formula & space group & method & result \\
\hline
triclinic Ni-Cu compound Ni$_2$Cu$_{13}$ & P$\bar{1}$ & r²SCAN & plasma frequency 6.42 eV; RMS Fermi velocity 6.86 ×10⁵ m/s; product of electrical resistivity ρ and carrier mean free path λ 8.62 ×10⁻¹⁶ Ω m²; smallest principal plasma frequency 6.11 eV; max. plasma freq. 6.72 eV; resistivity–mean free path product along the best axis 8.17 ×10⁻¹⁶ Ω m² \\
orthorhombic Mg-Pd compound Mg$_3$Pd & Cmcm & r²SCAN & plasma frequency 6.76 eV; RMS Fermi velocity 9.96 ×10⁵ m/s; product of electrical resistivity ρ and carrier mean free path λ 11.2 ×10⁻¹⁶ Ω m²; smallest principal plasma frequency 5.83 eV; max. plasma freq. 7.78 eV; resistivity–mean free path product along the best axis 8.82 ×10⁻¹⁶ Ω m² \\
orthorhombic yttrium molybdenum boride (Y$_3$MoB$_7$) & Cmcm & r²SCAN & plasma frequency 1.56 eV; RMS Fermi velocity 2.69 ×10⁵ m/s; product of electrical resistivity ρ and carrier mean free path λ 59.4 ×10⁻¹⁶ Ω m²; smallest principal plasma frequency 1.36 eV; max. plasma freq. 1.82 eV; resistivity–mean free path product along the best axis 44.9 ×10⁻¹⁶ Ω m² \\
tetragonal lanthanum titanium rhodium phosphide (La$_2$TiRh$_3$P$_4$) & P$\bar{4}$m2 & r²SCAN & plasma frequency 2.85 eV; RMS Fermi velocity 5.48 ×10⁵ m/s; product of electrical resistivity ρ and carrier mean free path λ 37.8 ×10⁻¹⁶ Ω m²; smallest principal plasma frequency 0.56 eV; max. plasma freq. 3.47 eV; resistivity–mean free path product along the best axis 25.8 ×10⁻¹⁶ Ω m² \\
Mg9In2Ga & P4/mmm & r²SCAN & plasma frequency 7.31 eV; RMS Fermi velocity 10.8 ×10⁵ m/s; product of electrical resistivity ρ and carrier mean free path λ 10.3 ×10⁻¹⁶ Ω m²; smallest principal plasma frequency 7.12 eV; max. plasma freq. 7.41 eV; resistivity–mean free path product along the best axis 10.1 ×10⁻¹⁶ Ω m² \\
Ti4Rh3Pd2 & C2/m & r²SCAN & plasma frequency 2.67 eV; RMS Fermi velocity 2.77 ×10⁵ m/s; product of electrical resistivity ρ and carrier mean free path λ 21.4 ×10⁻¹⁶ Ω m²; smallest principal plasma frequency 2.21 eV; max. plasma freq. 2.87 eV; resistivity–mean free path product along the best axis 18.3 ×10⁻¹⁶ Ω m² \\
monoclinic scandium copper silicide (Sc$_2$CuSi$_2$) & C2/m & r²SCAN & plasma frequency 2.76 eV; RMS Fermi velocity 2.98 ×10⁵ m/s; product of electrical resistivity ρ and carrier mean free path λ 22.4 ×10⁻¹⁶ Ω m²; smallest principal plasma frequency 2.41 eV; max. plasma freq. 3.21 eV; resistivity–mean free path product along the best axis 17.2 ×10⁻¹⁶ Ω m² \\
hexagonal Sr-Pd-Cu compound SrPd$_2$Cu$_3$ & P6/mmm & r²SCAN & plasma frequency 5.20 eV; RMS Fermi velocity 7.67 ×10⁵ m/s; product of electrical resistivity ρ and carrier mean free path λ 14.6 ×10⁻¹⁶ Ω m² \\
NdNi2Bi2 & P4/nmm & r²SCAN & plasma frequency 3.70 eV; RMS Fermi velocity 5.34 ×10⁵ m/s; product of electrical resistivity ρ and carrier mean free path λ 20.4 ×10⁻¹⁶ Ω m²; smallest principal plasma frequency 3.07 eV; max. plasma freq. 3.98 eV; resistivity–mean free path product along the best axis 17.5 ×10⁻¹⁶ Ω m² \\
Mn2CrO6 & P-31m & r2SCAN+U & plasma frequency 1.58 eV; RMS Fermi velocity 1.87 ×10⁵ m/s; product of electrical resistivity ρ and carrier mean free path λ 38.4 ×10⁻¹⁶ Ω m²; smallest principal plasma frequency 1.42 eV; max. plasma freq. 1.86 eV; resistivity–mean free path product along the best axis 29.4 ×10⁻¹⁶ Ω m² \\
Sc3AgC & I4/mcm & r²SCAN & plasma frequency 2.35 eV; RMS Fermi velocity 1.97 ×10⁵ m/s; product of electrical resistivity ρ and carrier mean free path λ 21.4 ×10⁻¹⁶ Ω m²; smallest principal plasma frequency 2.23 eV; max. plasma freq. 2.40 eV; resistivity–mean free path product along the best axis 20.4 ×10⁻¹⁶ Ω m² \\
CeB2C & R-3m & r²SCAN & plasma frequency 2.07 eV; RMS Fermi velocity 1.79 ×10⁵ m/s; product of electrical resistivity ρ and carrier mean free path λ 28.8 ×10⁻¹⁶ Ω m²; smallest principal plasma frequency 1.46 eV; max. plasma freq. 2.31 eV; resistivity–mean free path product along the best axis 23.4 ×10⁻¹⁶ Ω m² \\
monoclinic Ni-Pd-Cu compound Ni$_3$Pd$_4$Cu & C2/m & r²SCAN & plasma frequency 5.41 eV; RMS Fermi velocity 4.19 ×10⁵ m/s; product of electrical resistivity ρ and carrier mean free path λ 10.4 ×10⁻¹⁶ Ω m²; smallest principal plasma frequency 5.27 eV; max. plasma freq. 5.60 eV; resistivity–mean free path product along the best axis 9.12 ×10⁻¹⁶ Ω m² \\
rhombohedral platinum titanium telluride (PtTi$_3$Te$_6$) & R$\bar{3}$ & r²SCAN & plasma frequency 2.31 eV; RMS Fermi velocity 3.23 ×10⁵ m/s; product of electrical resistivity ρ and carrier mean free path λ 32.0 ×10⁻¹⁶ Ω m²; smallest principal plasma frequency 2.18 eV; max. plasma freq. 2.37 eV; resistivity–mean free path product along the best axis 29.9 ×10⁻¹⁶ Ω m² \\
rhombohedral lanthanum yttrium scandium selenide (La$_4$YSc$_3$Se$_8$) & R$\bar{3}$m & r²SCAN & plasma frequency 4.64 eV; RMS Fermi velocity 6.12 ×10⁵ m/s; product of electrical resistivity ρ and carrier mean free path λ 15.0 ×10⁻¹⁶ Ω m²; smallest principal plasma frequency 4.51 eV; max. plasma freq. 4.90 eV; resistivity–mean free path product along the best axis 13.4 ×10⁻¹⁶ Ω m² \\
monoclinic Y$_6$GeS$_5$ & C2/m & r²SCAN & plasma frequency 5.01 eV; RMS Fermi velocity 7.55 ×10⁵ m/s; product of electrical resistivity ρ and carrier mean free path λ 15.4 ×10⁻¹⁶ Ω m²; smallest principal plasma frequency 4.89 eV; max. plasma freq. 5.18 eV; resistivity–mean free path product along the best axis 14.7 ×10⁻¹⁶ Ω m² \\
cubic silver zirconium telluride (Ag$_3$ZrTe$_4$) & P$\bar{4}$3m & r2SCAN+rVV10 & plasma frequency 2.12 eV; RMS Fermi velocity 2.30 ×10⁵ m/s; product of electrical resistivity ρ and carrier mean free path λ 26.7 ×10⁻¹⁶ Ω m² \\
triclinic Au-Ga compound Au$_{13}$Ga$_2$ & P$\bar{1}$ & r²SCAN & plasma frequency 5.30 eV; RMS Fermi velocity 8.17 ×10⁵ m/s; product of electrical resistivity ρ and carrier mean free path λ 15.1 ×10⁻¹⁶ Ω m²; smallest principal plasma frequency 4.65 eV; max. plasma freq. 5.69 eV; resistivity–mean free path product along the best axis 13.4 ×10⁻¹⁶ Ω m² \\
Zr4ON3 & Cmmm & r²SCAN & plasma frequency 5.91 eV; RMS Fermi velocity 6.95 ×10⁵ m/s; product of electrical resistivity ρ and carrier mean free path λ 10.4 ×10⁻¹⁶ Ω m²; smallest principal plasma frequency 4.77 eV; max. plasma freq. 7.00 eV; resistivity–mean free path product along the best axis 7.94 ×10⁻¹⁶ Ω m² \\
MgMnAlS4 & Imma & r²SCAN & plasma frequency 1.54 eV; RMS Fermi velocity 2.81 ×10⁵ m/s; product of electrical resistivity ρ and carrier mean free path λ 62.7 ×10⁻¹⁶ Ω m²; smallest principal plasma frequency 1.31 eV; max. plasma freq. 1.80 eV; resistivity–mean free path product along the best axis 50.6 ×10⁻¹⁶ Ω m² \\
YAg5 & C2/m & r²SCAN & plasma frequency 5.24 eV; RMS Fermi velocity 6.89 ×10⁵ m/s; product of electrical resistivity ρ and carrier mean free path λ 13.1 ×10⁻¹⁶ Ω m²; smallest principal plasma frequency 4.73 eV; max. plasma freq. 5.81 eV; resistivity–mean free path product along the best axis 11.1 ×10⁻¹⁶ Ω m² \\
rhombohedral Ca-Pt-Au compound Ca$_4$Pt$_2$Au & R$\bar{3}$m & r²SCAN & plasma frequency 3.32 eV; RMS Fermi velocity 5.23 ×10⁵ m/s; product of electrical resistivity ρ and carrier mean free path λ 24.1 ×10⁻¹⁶ Ω m²; smallest principal plasma frequency 3.19 eV; max. plasma freq. 3.38 eV; resistivity–mean free path product along the best axis 23.0 ×10⁻¹⁶ Ω m² \\
rhombohedral Sr-Ag-Ga compound SrAg$_3$Ga$_3$ & R$\bar{3}$m & r²SCAN & plasma frequency 3.93 eV; RMS Fermi velocity 6.86 ×10⁵ m/s; product of electrical resistivity ρ and carrier mean free path λ 23.8 ×10⁻¹⁶ Ω m²; smallest principal plasma frequency 3.78 eV; max. plasma freq. 4.20 eV; resistivity–mean free path product along the best axis 20.8 ×10⁻¹⁶ Ω m² \\
orthorhombic La-Au-Al compound LaAu$_2$Al$_5$ & Immm & r²SCAN & plasma frequency 4.09 eV; RMS Fermi velocity 6.16 ×10⁵ m/s; product of electrical resistivity ρ and carrier mean free path λ 19.5 ×10⁻¹⁶ Ω m²; smallest principal plasma frequency 3.67 eV; max. plasma freq. 4.76 eV; resistivity–mean free path product along the best axis 15.1 ×10⁻¹⁶ Ω m² \\
cubic Yb$_3$SbBr$_3$ & Pm$\bar{3}$m & r2SCAN+rVV10 & plasma frequency 0.41 eV; RMS Fermi velocity 1.93 ×10⁵ m/s; product of electrical resistivity ρ and carrier mean free path λ 675 ×10⁻¹⁶ Ω m² \\
monoclinic Mo-Ni-Ir compound Mo$_2$Ni$_3$Ir$_4$ & C2/m & r²SCAN & plasma frequency 3.82 eV; RMS Fermi velocity 2.75 ×10⁵ m/s; product of electrical resistivity ρ and carrier mean free path λ 10.3 ×10⁻¹⁶ Ω m²; smallest principal plasma frequency 3.67 eV; max. plasma freq. 4.06 eV; resistivity–mean free path product along the best axis 9.31 ×10⁻¹⁶ Ω m² \\
orthorhombic Cr-Ni-Rh compound Cr$_2$Ni$_3$Rh$_3$ & Pmmm & r²SCAN & plasma frequency 4.75 eV; RMS Fermi velocity 3.52 ×10⁵ m/s; product of electrical resistivity ρ and carrier mean free path λ 8.43 ×10⁻¹⁶ Ω m²; smallest principal plasma frequency 4.10 eV; max. plasma freq. 5.09 eV; resistivity–mean free path product along the best axis 7.28 ×10⁻¹⁶ Ω m² \\
Hf3IrPd2Al3 & P-62m & r²SCAN & plasma frequency 3.72 eV; RMS Fermi velocity 4.27 ×10⁵ m/s; product of electrical resistivity ρ and carrier mean free path λ 15.9 ×10⁻¹⁶ Ω m²; smallest principal plasma frequency 2.25 eV; max. plasma freq. 5.60 eV; resistivity–mean free path product along the best axis 7.13 ×10⁻¹⁶ Ω m² \\
rhombohedral Ca-Cu-Ga compound CaCu$_6$Ga$_{12}$ & R$\bar{3}$m & r²SCAN & plasma frequency 4.79 eV; RMS Fermi velocity 7.30 ×10⁵ m/s; product of electrical resistivity ρ and carrier mean free path λ 16.8 ×10⁻¹⁶ Ω m²; smallest principal plasma frequency 3.94 eV; max. plasma freq. 5.16 eV; resistivity–mean free path product along the best axis 14.8 ×10⁻¹⁶ Ω m² \\
orthorhombic La-In compound La$_7$In$_3$ & Immm & r²SCAN & plasma frequency 2.27 eV; RMS Fermi velocity 2.55 ×10⁵ m/s; product of electrical resistivity ρ and carrier mean free path λ 26.7 ×10⁻¹⁶ Ω m²; smallest principal plasma frequency 1.76 eV; max. plasma freq. 2.68 eV; resistivity–mean free path product along the best axis 20.7 ×10⁻¹⁶ Ω m² \\
orthorhombic calcium bismuth arsenide (Ca$_5$Bi$_2$As$_2$) & Cmce & r2SCAN+rVV10 & plasma frequency 2.63 eV; RMS Fermi velocity 4.47 ×10⁵ m/s; product of electrical resistivity ρ and carrier mean free path λ 33.6 ×10⁻¹⁶ Ω m²; smallest principal plasma frequency 1.38 eV; max. plasma freq. 3.24 eV; resistivity–mean free path product along the best axis 24.1 ×10⁻¹⁶ Ω m² \\
tetragonal Mg-In-Al compound MgIn$_2$Al & P4mm & r²SCAN & plasma frequency 8.74 eV; RMS Fermi velocity 12.7 ×10⁵ m/s; product of electrical resistivity ρ and carrier mean free path λ 8.64 ×10⁻¹⁶ Ω m²; smallest principal plasma frequency 7.46 eV; max. plasma freq. 9.31 eV; resistivity–mean free path product along the best axis 7.81 ×10⁻¹⁶ Ω m² \\